Computed values

## Si(100)-(2×1), with one OH and one H on each dimer, and every OH on the same side of the row, Al atom (in C2H6Al; bonded to 2 C, and to 2 O of the surface) of reacted AlMe3 (split into C2H7AlO (with OH from the slab, on O) and CH3 (on Si)), coverage 0.85 per nm²
r2SCAN+rVV10 results
remark: other products may be lower
min. Al-C bond distance: 1.96 Å
longest Al-C bond distance: 1.97 Å
smallest r(Al–O) to a substrate atom: 1.75 Å
longest adsorbate–surface Al–O bond: 1.93 Å
z coordinate relative to the highest non-hydrogen atom of the slab without adsorbate: 0.9 Å

## amorphous Si3N4 with 4.3 NH2 and 4.3 NH per nm², Al atom (bonded to 3 C, and to N of the surface) of intact adsorbed AlMe3, coverage 0.86 per nm²
r2SCAN+rVV10 results
remark: one small patch, and a learned potential made the glass; the surface is metastable, as it has a lower form
min. Al-C bond distance: 1.98 Å
longest Al-C bond distance: 1.99 Å
Al–N(surf) bond length: 2.04 Å
z coordinate relative to the highest non-hydrogen atom of the slab without adsorbate: 0.6 Å

## F-terminated amorphous Al2O3 (7.2 F nm⁻²), Al atom (bonded to 2 C, and to F of the surface) of intact adsorbed AlEt3, surface coverage 0.90 nm⁻²
r2SCAN+rVV10 results
remark: one small patch, and a learned potential made the glass; the surface is metastable, as it has a lower form; partly dissociated, with a bond stretched by over 18%; a bond of the surface opens
min. Al-C bond distance: 1.94 Å
longest Al-C bond distance: 1.95 Å
Al–F(surf) bond length: 1.82 Å
z coordinate relative to the highest non-hydrogen atom of the slab without adsorbate: 1.6 Å